Computed values

formula	space group	theory	remark	enthalpy of formation [eV atom⁻¹]
Ca4MgSe6Sr	No. 12	MS-PBEl	doubtful: it includes the strain energy of another functional's geometry	-1.92
CaCe3Se4	No. 65	SevenNet-0 (machine-learned potential)	-	-1.84